Simulation summary

Experimentally, ZrO2 (P42/nmc) has a density of 6.1 g/cm³ (tetragonal, high-temperature form) and a = 5.11 Å (tetragonal, face-centred fluorite-type cell). LDA predicts that t-ZrO$_{2}$ has a density of 6.303 g/cm³, a mean distance to the nearest neighbour of 2.075 Å, a lattice constant a of 3.563 Å and a mean distance from the Zr site to its 4 nearest neighbours of 2.075 Å.

PBE+D4 gives a 2D form of Br1 Li1 (biaxially strained in plane by +3.2%) an ionization energy of 7.18 eV.